Compound, Symmetry, Case, Method, Result
barium disulfide, "Immm, No. 71", +3.6% equibiaxial strain in (010), DFT (PBEsol), softest optical mode frequency at q = 0 (negative if unstable) 97.45 1/cm
Tl2In3P3S3, "Pm, No. 6", -, PET-OMAD-S+D3(BJ) (machine-learned potential), softest optical mode frequency at q = 0 (negative if unstable) 26.73 1/cm
Mg3ZnO4, "Imm2, No. 44", under 12 GPa, DFT (PBEsol), softest optical mode frequency at q = 0 (negative if unstable) 171.5 1/cm; average κL at room temperature 34.44 W/mK; average lattice thermal conductivity of the isotopically pure crystal at room temperature 35.96 W/mK
In2Ga2NSb3, "P3m1, No. 156", -, DFT (r2SCAN), softest optical mode frequency at q = 0 (negative if unstable) 28.87 1/cm